Computed values

Al3Hf12Mg (space group P4/mmm), Al_Hf× (site 2 of 5), periodic cell with 32 atoms; TM; density of states within about 0.4 eV of the Fermi level 0.825 states/eV per atom
CdI2-type PdTe2, Cl_Te, 1-in-36 replacement; vdW-DF3-opt1; density of states within about 0.4 eV of the Fermi level 0.501 states/eV per atom
Zr5N2 (space group P-1), Hf substituting for Zr (site 2 of 3), 1 in 20; hybrid DFT (HSE06); density of states within about 0.4 eV of the Fermi level 0.456 states/eV per atom
Ir3PuB2 (space group P6/mmm), Pd_Ir, 1-in-18 replacement; DFT (r2SCAN); density of states within about 0.4 eV of the Fermi level 0.540 states/eV per atom; spin polarisation near the Fermi level 49.55 %; net spin moment of the cell 30.45 μB; largest spin moment on one atom 5.155 μB
Mo3Ti4HfSi8 (space group Pmm2), As_Si (site 2 of 4), 1-in-16 replacement; HISS; density of states within about 0.4 eV of the Fermi level 0.337 states/eV per atom
L12 Ir3Ta (space group Pm-3m), Mn_Ta, 1-in-8 replacement; vdW-DF; density of states within about 0.4 eV of the Fermi level 0.537 states/eV per atom; spin polarisation near the Fermi level 15.06 %; net spin moment of the cell 3.501 μB; largest spin moment on one atom 3.380 μB
Ta2Hf3Ge3 (space group P6_3/mcm), V_Ta×, periodic cell with 32 atoms; DFT (r2SCAN); density of states within about 0.4 eV of the Fermi level 0.474 states/eV per atom
Co3NbTi2 (space group C2/c); HISS; density of states within about 0.4 eV of the Fermi level 0.277 states/eV per atom
In3SbTe2 (space group P-3m1); DFT (PBEsol); density of states within about 0.4 eV of the Fermi level 0.355 states/eV per atom
gamma-TiAl (space group P4/mmm), Rh substituting for Ti, 25% Rh; DFT (LDA); density of states within about 0.4 eV of the Fermi level 0.785 states/eV per atom
Hf3Cu4Si2 (space group P-62m), neutral Hf-on-Cu antisite (12-fold site), 27-atom cell; hybrid DFT (HSE06); density of states within about 0.4 eV of the Fermi level 0.342 states/eV per atom
RuFeP2 (space group C2); DFT (r2SCAN); density of states within about 0.4 eV of the Fermi level 0.518 states/eV per atom; shear modulus (Hill average) 64.85 GPa; Young's modulus (Hill average) 176.5 GPa; energy of mixing from RuP and FeP in the Immm structure 47.73 meV/atom; Poisson's ratio (Hill average) 0.361; longitudinal speed of sound in a polycrystal 6.434 km/s
La8GeSe4S3 (space group R-3m); PBEsol+D3(BJ); density of states within about 0.4 eV of the Fermi level 0.502 states/eV per atom
Pt7Ge (space group Fm-3m), V_Ge×, periodic cell with 32 atoms; DFT (r2SCAN); density of states within about 0.4 eV of the Fermi level 0.985 states/eV per atom
Al3AgBa (space group I4mm), V_Ba×, periodic cell with 25 atoms; v2-sregTM; density of states within about 0.4 eV of the Fermi level 0.462 states/eV per atom
TaBa2As3 (space group Cmcm), Cu_i×, periodic cell with 24 atoms; hybrid DFT (HSE06); density of states within about 0.4 eV of the Fermi level 0.196 states/eV per atom
D019 Co3Mo (space group P6_3/mmc); DFT (LDA); density of states within about 0.4 eV of the Fermi level 1.026 states/eV per atom; largest spin moment on one atom 0.002 μB
Cu2CoZr (space group I4/mmm); BEEF-vdW; density of states within about 0.4 eV of the Fermi level 0.362 states/eV per atom
Zr6C3O2 (space group C2/m); r²SCAN+rVV10; density of states within about 0.4 eV of the Fermi level 0.290 states/eV per atom
Sc3Ge2 (space group R-3), Ta substituting for Sc (13-fold site), 1 in 18; BEEF-vdW; density of states within about 0.4 eV of the Fermi level 0.749 states/eV per atom
PtSn2Ti6 (space group P-62m); DFT (LDA); density of states within about 0.4 eV of the Fermi level 1.101 states/eV per atom
ZrSc4N4 (space group I4/m), In_Sc, 1-in-16 replacement; HSEsol+SOC; density of states within about 0.4 eV of the Fermi level 0.286 states/eV per atom
SnCuAg2Se4 (space group I-4), Ag_i×, periodic cell with 32 atoms; r²SCAN+SOC; density of states within about 0.4 eV of the Fermi level 0.478 states/eV per atom
Ni5Co3Ru2 (space group P3m1); hybrid DFT (HSE06); density of states within about 0.4 eV of the Fermi level 0.550 states/eV per atom; spin polarisation near the Fermi level -39.49 %; largest spin moment on one atom 2.157 μB
ordered BaCu2As0.5Sb1.5 (space group C222), Pb_Sb (4-fold site), 1-in-9 replacement; OFR2; density of states within about 0.4 eV of the Fermi level 0.349 states/eV per atom
Sn3AuPd12 (space group P4/mmm), Pt_Pd (site 2 of 5), 1-in-24 replacement; DFT (PBEsol); density of states within about 0.4 eV of the Fermi level 0.727 states/eV per atom
ZnNi6Fe (space group P4/mmm); DFT (r2SCAN); density of states within about 0.4 eV of the Fermi level 0.625 states/eV per atom; spin polarisation near the Fermi level -49.39 %; largest spin moment on one atom 3.083 μB
Y3Ir (space group Pnma); hybrid DFT (HSE06); density of states within about 0.4 eV of the Fermi level 0.780 states/eV per atom
BaCuBi (space group P-6m2), Cd substituting for Cu, 1 in 8; DFT (r2SCAN); density of states within about 0.4 eV of the Fermi level 0.354 states/eV per atom
La3CaSe4 (space group Cmmm), P_Se (next to 2 Ca and 4 La), 1-in-16 replacement; DFT (LDA); density of states within about 0.4 eV of the Fermi level 0.435 states/eV per atom
In5Ba3 (space group P6_3/mmc), V_In× (10-fold site), periodic cell with 32 atoms; HISS; density of states within about 0.4 eV of the Fermi level 0.433 states/eV per atom
CuNi3Sn2Sb (space group Cm), neutral Ni-on-Sn antisite (6-fold site), 35-atom cell; DFT (r2SCAN); density of states within about 0.4 eV of the Fermi level 0.558 states/eV per atom